Calculated properties

- tetragonal Pt6PdAl (P4/mmm, tetragonal): DFT-PBEsol mean density of states in a window of roughly ±0.4 eV centred on EF 0.927 states/eV per atom
- fergusonite-type europium orthoniobate: DFT (r2SCAN) mean density of states in a window of roughly ±0.4 eV centred on EF 0.168 states/eV per atom, spin polarisation in the vicinity of the Fermi level 99.17 %, maximum atom-resolved spin moment 5.850 μ_B
- cubic V2W (Fd-3m, cubic), neutral vanadium monovacancy, supercell size: 24 atoms: DFT-PBEsol mean density of states in a window of roughly ±0.4 eV centred on EF 0.852 states/eV per atom
- tetragonal SrAg6Sn2 (P4/mmm, tetragonal), Pb dopant on an Ag site (14-fold site), 1/24 substitution: GAM mean density of states in a window of roughly ±0.4 eV centred on EF 0.326 states/eV per atom
- monoclinic Ir4Al3Sn3 (P2/m, monoclinic): DFT-PBEsol mean density of states in a window of roughly ±0.4 eV centred on EF 0.308 states/eV per atom
- Pt2CuZn (P4/mmm), Al substituting for Zn, 1 in 8: hybrid DFT (HSE06) (remark: doubtful: the average over energy may be far from the value at the Fermi level itself, and can even change the other way) mean density of states in a window of roughly ±0.4 eV centred on EF 0.273 states/eV per atom
- triclinic ZrSc17As6P9S3 (P1, triclinic): r²SCAN+SOC mean density of states in a window of roughly ±0.4 eV centred on EF 0.231 states/eV per atom
- rhombohedral Ca2RuZn3 (R-3m, rhombohedral), neutral Ca on the Ru site, supercell size: 24 atoms: HISS mean density of states in a window of roughly ±0.4 eV centred on EF 0.413 states/eV per atom